Calculated properties

When Ag<sub>2</sub>GaAlTe<sub>4</sub> (silver gallium aluminum telluride) (I-4) (temperature: 600, bands: hse06, carriers: electrons, doping: 19) is calculated with strained cells' stresses (r2SCAN), the P-wave modulus M as provided to AMSET is 70 GPa.
We ran strained cells' stresses (r2SCAN+rVV10) on Bi4CoRh3Te4 (R3) (temperature: 600, bands: hse06, carriers: holes, doping: 19) and found that its P-wave modulus M as provided to AMSET is 188 GPa.
When diindium trisulfide (In<sub>2</sub>S<sub>3</sub>) (R3m) (temperature: 300, bands: hse06, carriers: electrons, doping: 19) is calculated with strained cells' stresses (r2SCAN), the P-wave modulus M as provided to AMSET is 49 GPa.
We ran strained cells' stresses (r2SCAN) on Ag<sub>2</sub>CdSnSe<sub>4</sub> (silver cadmium tin selenide) (Pc) and found that its P-wave modulus M as provided to AMSET is 65 GPa.
We ran strained cells' stresses (r2SCAN) on ZnSnO<sub>2</sub> (zinc tin oxide) (C2/m) and found that its P-wave modulus M as provided to AMSET is 69 GPa.
When Ba2AuBi (Fm-3m) (temperature: 300, bands: hse06, carriers: holes, doping: 19) is calculated with strained cells' stresses (r2SCAN+rVV10), the P-wave modulus M as provided to AMSET is 58 GPa.
When Ag<sub>2</sub>HgP<sub>8</sub> (silver mercury phosphide) (P2<sub>1</sub>/c) (temperature: 300, bands: hse06, carriers: holes, doping: 19) is calculated with strained cells' stresses (r2SCAN), the P-wave modulus M as provided to AMSET is 93 GPa.
When BaMg2Sb2 (P-3m1) (temperature: 300, bands: hse06, carriers: electrons, doping: 19) is calculated with strained cells' stresses (r2SCAN), the P-wave modulus M as provided to AMSET is 76 GPa.
When Ba<sub>2</sub>AuP (barium gold phosphide) (Fm-3m) (temperature: 600, carriers: holes, doping: 19) is calculated with strained cells' stresses (r2SCAN+rVV10), the P-wave modulus M as provided to AMSET is 78 GPa.
We ran strained cells' stresses (r2SCAN+rVV10) on ZnSb<sub>2</sub> (zinc antimonide) (P4<sub>1</sub>2<sub>1</sub>2) (temperature: 600, carriers: electrons, doping: 19) and found that its P-wave modulus M as provided to AMSET is 80 GPa.
We ran strained cells' stresses (r2SCAN+rVV10) on Li<sub>5</sub>SrMgBi<sub>2</sub>Sb (R3m) and found that its P-wave modulus M as provided to AMSET is 65 GPa.
When AuAlTe<sub>2</sub> (gold aluminum telluride) (Ibam) (temperature: 600, bands: hse06, carriers: electrons, doping: 19) is calculated with strained cells' stresses (r2SCAN+rVV10), the P-wave modulus M as provided to AMSET is 44 GPa.
When lead orthoarsenate (Pb<sub>3</sub>(AsO<sub>4</sub>)<sub>2</sub>) (P2<sub>1</sub>/c) (temperature: 900, bands: hse06, carriers: electrons, doping: 19) is calculated with strained cells' stresses (r2SCAN), the P-wave modulus M as provided to AMSET is 82 GPa.